Simulation summary

Compound; Case; Theory; Remark; Trap energy ET − EV for the 0/-2 transition, referenced to the Ge valence band [eV]
V_O near the GeO2/Ge(111) interface; 2.3 Å into the amorphous GeO2 from interface 1, at a site bonded to 2 Ge; r2SCAN meta-GGA; "one site in one model; one charge is only metastable; the carrier is trapped on other atoms nearby; the same calculation in HSE06 missed its lab check"; 0.92